compound & symmetry & case & method & result \\
\hline
LiBa$_2$Fe$_2$N$_3$ & C2/c & - & r²SCAN and HSE06 & highest LO frequency of the IR-active modes 647 cm-1 \\
AgCuHgSnTe4 & I-4 & electrons & HSE06 + spin-orbit coupling & S (300 K, doping 1e+18 cm⁻³) -173 μV K⁻¹; S (300 K, doping 1e+19 cm⁻³) -119 μV K⁻¹; S (300 K, doping 1e+20 cm⁻³) -44 μV K⁻¹ \\
hexagonal Pd$_2$Ge & - & - & HSE06 + spin-orbit coupling & Seebeck coefficient S$_a$ of the undoped material at 300 K 2 μV K⁻¹; Seebeck coefficient S$_a$ of the undoped material at 600 K 4 μV K⁻¹; Seebeck coefficient S$_a$ of the undoped material at 900 K 6 μV K⁻¹; Seebeck coefficient S$_c$ of the undoped material at 300 K 4 μV K⁻¹; Seebeck coefficient S$_c$ of the undoped material at 600 K 7 μV K⁻¹; Seebeck coefficient S$_c$ of the undoped material at 900 K 11 μV K⁻¹ \\
As8Te9 & R-3m & - & r²SCAN+rVV10 & minimum As–As interatomic distance 2.63 Å; first-neighbor distance r(As–Te) 2.82 Å \\